First-principles data

According to rev-vdW-DF2, a parallel bilayer of InSe in AbbA AbbA stacking (at -2% biaxial strain, sites lettered from the bottom, anions in capitals) (remark: not checked against measurements; sensitive to the choice of valence shells) has an E − E(AbbA BccB) of 80.46 meV per unit cell and an interlayer distance between facing atomic planes of 3.766 Å.